Lu$_{2}$O$_{2}$ICl [C2/m]
functional: r²SCAN+rVV10
number of electrons in occupied 5d states per Lu atom: 1.3
occupied Lu 5d band centre relative to the VBM: -3.27 eV
number of electrons in occupied 4f states per Lu atom: 14
occupied Lu 4f band centre relative to the VBM: -2.83 eV
number of electrons in occupied 2p states per O atom: 4.9
occupied O 2p band centre relative to the VBM: -3.08 eV